Calculated properties

Task: estimate the r2SCAN meta-GGA result for the Ga1 In2 Pd2(10-10) surface [No. 164].
Answer: work function 4.3 eV

Task: estimate the r2SCAN meta-GGA result for the (100) surface of Tl2Ta4O11 [C2/c].
Answer: E_vac − E_VBM 7.1 eV

Task: estimate the r2SCAN meta-GGA result for O4 Ru1 V1 [No. 13].
Answer: crystallographic density Dx 5.13 g/cc, energy relative to the most stable decomposition products 376 meV/atom and cohesive energy of the solid 5.28 eV atom⁻¹

Task: estimate the r2SCAN meta-GGA result for the Al1 Ga2 Li4(11-20) surface [No. 166].
Answer: work function 3.8 eV

Task: estimate the r2SCAN meta-GGA result for Bi1 Ga1 O3 [No. 161].
Answer: elastic shear modulus 39 GPa and Young's modulus of elasticity 106 GPa

Task: estimate the r2SCAN meta-GGA result for the As4 Br1 Rb3 Zn4(104) surface [No. 123].
Answer: γ_surf 0.4 J/m²

Task: estimate the r2SCAN meta-GGA result for N13 Si4 Ti7 [No. 166].
Answer: elastic shear modulus 94 GPa and Young's modulus of elasticity 223 GPa

Task: estimate the HSE06 hybrid DFT result for Ac3 Al2 Li1 O15 Sr2 Ta2 [No. 167].
Answer: calculated bandgap energy 5.4 eV

Task: estimate the r2SCAN meta-GGA result for the (101) surface of NbWGeSi3 [P4mm].
Answer: γ_surf 2.0 J/m²

Q: What does r²SCAN+rVV10 give for the Hg1 Sn6(001) surface [No. 63]?
A: The E_vac − E_VBM is 4.4 eV.

Q: What does r2SCAN meta-GGA give for Ag3 Li1 [No. 221] (spin-orbit: if heavy)?
A: The phonon-limited resistivity at 300 K along the most conductive direction (r2SCAN, with any spin-orbit correction) is 3.24 μΩ-cm, the ρ_max/ρ_min over directions (r2SCAN, SOC-corrected where applicable) is 1.00, the Ziman resistivity ρe-ph at T = 77 K (r²SCAN plus SOC correction, if any) is 0.57 μΩ-cm, the phonon-limited TCR at 300 K (r2SCAN, including any SOC correction) is 0.361 % per K, the Drude transport lifetime τtr at T = 300 K is 21.1 fs and the unscreened plasma frequency ωp from the r²SCAN functional is 8.46 eV.

Q: What does HSE06 hybrid DFT give for Ag2 O2 Zn1 [No. 14]?
A: The calculated minimum direct band gap is 1.54 eV.

Q: What does r²SCAN with independent particles and HSE06's gap give for cubic BaTiO3 (gap: HSE06, wavelength: 589, thickness: 500)?
A: The spread in the absorption edge across light polarizations is 0.00 eV, the α(589 nm) is 0.00 per μm, the theoretical maximum solar cell efficiency for a film 500 nm thick is 2.0 %, the ion-clamped dielectric constant within the independent-particle approximation (IPA) is 5.32 and the νd is 16.1.
When BaTiO3 (P4mm) is measured, the electronic permittivity is 5.76 (approximate, square of visible refractive index 2.4).

Task: estimate the rev-vdW-DF2 result for N1 Y2 [No. 166].
Answer: net spin moment 0.0 μ_B/atom

Task: estimate the DFT (PBEsol) result for the Ag1 Hf1 Mg2 Rh2(001) surface [No. 123].
Answer: γ_surf 1.1 J/m²

Q: What does QSGW with the vertex give for Ga1 Nb1 Pt1 [No. 216]?
A: The quasiparticle band gap from QSGW including vertex corrections is 0.61 eV and the lowest direct QP bandgap (QSGW incl. vertex correction) is 0.61 eV.

Task: estimate the r²SCAN+rVV10 result for F1 O4 Pb1 Re1 [No. 2] (window: 120 400).
Answer: position of the strongest Raman peak between 120 and 400 cm⁻¹ 342 cm⁻¹, dS/dΩ of the strongest Raman line within 120–400 cm⁻¹ 85.4 10⁻⁹ per cm and steradian, differential Raman cross-section per unit volume summed over all non-LO lines between 120 and 400 cm⁻¹ 535.3 10⁻⁹ per cm and steradian, area of the most intense Raman band in the 120–400 cm⁻¹ range as a percentage of the full-spectrum area 5 % and ω_max(Γ) without LO-TO splitting 1014 cm⁻¹

Q: What does perturbation theory (r²SCAN) give for Ge2 Pb1 Sn1 Te4 [No. 160] (temperature: 900, bands: hse06, carriers: electrons, doping: 19)?
A: The optical dielectric constant (AMSET input) is 34.8.

Q: What does r²SCAN+U give for Nb1 O5 V1 [No. 62]?
A: The compression modulus is 40 GPa.

Task: estimate the HSE06 hybrid DFT result for Al2 Ga1 In2 N1 O6 [No. 186].
Answer: calculated bandgap energy 3.0 eV

Q: What does r2SCAN meta-GGA give for Mg2HfZr3N6 [P3m1]?
A: The compression modulus is 204 GPa.

Q: What does r2SCAN meta-GGA give for As1 Ga1 Ge2 Ni4 Zr4 [No. 121]?
A: The elastic shear modulus is 85 GPa and the Young's modulus of elasticity is 214 GPa.

Task: estimate the Boltzmann equation in r²SCAN+rVV10 result for Cs4 Ge1 Sn1 Te8 Zn2 [No. 9] (temperature: 300).
Answer: direction-averaged lattice thermal conductivity κL at 300 K from dispersion-corrected r2SCAN 0.27 W/(m·K), worst-direction phonon thermal conductivity kph at 300 K (Boltzmann transport, r2SCAN) 0.18 W/(m·K), κL,max/κL,min at 300 K (r2SCAN, BTE) 1.73, mean phonon Γ/ω at 300 K (r2SCAN BTE) 5.70 % and fractional contribution of intermode tunnelling to κph at T = 300 K from the phonon Boltzmann equation in r2SCAN 49.48 %

Task: estimate the r2SCAN meta-GGA result for B2 Co1 Sc1 [No. 62].
Answer: elastic shear modulus 138 GPa and Young's modulus of elasticity 337 GPa

Task: estimate the r2SCAN meta-GGA result for Al4 Cu1 Sc1 [No. 139].
Answer: line resistivity at 8 nm linewidth and 300 K (square cross-section, r2SCAN) 22.6 μΩ-cm

Q: What does r²SCAN+rVV10 give for Bi8 Sb1 [No. 164]?
A: The crystallographic density Dx is 9.94 g/cc, the energy relative to the most stable decomposition products is 57 meV/atom, the cohesive energy of the solid is 2.52 eV atom⁻¹ and the N(EF) is 0.61 per eV per atom.

Q: What does r²SCAN+rVV10 give for K2MgSiTe4 [I-42m]?
A: The compression modulus is 22 GPa.

Q: What does r2SCAN meta-GGA give for Mn1 Re1 Ta2 [No. 225]?
A: The elastic shear modulus is 136 GPa and the Young's modulus of elasticity is 349 GPa.

Task: estimate the r2SCAN meta-GGA result for Cd1 Ge1 Se4 Sn2 [No. 160].
Answer: elastic shear modulus 16 GPa and Young's modulus of elasticity 42 GPa

Task: estimate the r2SCAN meta-GGA result for Br4 Sb1 Sc4 Se1 [No. 10].
Answer: compression modulus 21 GPa

Q: What does HSE06+D3 give for As2 Se2 Te1 [No. 166]?
A: The calculated minimum direct band gap is 0.41 eV, the calculated SOC-corrected band gap is 0.35 eV, the crystallographic density Dx is 6.30 g/cc and the energy relative to the most stable decomposition products is 64 meV/atom.
As measured, As2 Se2 Te1 (amorphous) has an optical gap of 1.0 eV (298 K, glass; edge at 15% transmission, 0.178 cm thick (absorption about 8 cm-1), optical transmission).

Task: estimate the HSE06 hybrid DFT result for H1 N2 P1 [No. 19].
Answer: calculated minimum direct band gap 6.21 eV